Simulation summary

a single Ru adatom on Au(100) was studied in r2SCAN+rVV10 (remark: the adatom is metastable, as it's lower once it enters or rearranges the surface), where its shortest distance to an Au atom at the most stable adsorption site equals 2.61 Å, its Δz from the clean surface's topmost atom, at the most stable binding site equals 1.26 Å, its Bader charge q in the most favorable site equals 0.45 e and its absolute Hirshfeld spin moment of the adatom at its most stable site equals 2.56 μ_B.